Simulation summary

Formula & Space group & Functional & Result & experiment \\
\hline
SrBi₂Al₂O₇ & No. 12 & r2SCAN meta-GGA & electronic permittivity 4.88; lowest optical vibration 63 cm⁻¹; highest vibration at Γ, with the longitudinal shift 791 cm⁻¹ & - \\
CaTaO3(OH) & Pc & r2SCAN meta-GGA & electronic permittivity 3.98; lowest optical vibration at Γ 108 cm⁻¹; highest vibration at Γ, with the longitudinal shift 3361 cm⁻¹; mean frequency of the polar vibrations 155 cm⁻¹ & - \\
carobbiite (KF) & - & r2SCAN meta-GGA & electronic permittivity 1.94; lowest optical vibration 193 cm⁻¹; highest vibration at Γ, with the longitudinal shift 324 cm⁻¹; polar coupling factor 1/ε∞ − 1/ε0 0.333 & electronic permittivity 1.9 (square of refractive index) \\
Li2SiN2 & I-42d & r2SCAN meta-GGA & electronic permittivity 4.20; lowest optical vibration 79 cm⁻¹; highest vibration at Γ, with the longitudinal shift 1006 cm⁻¹ & - \\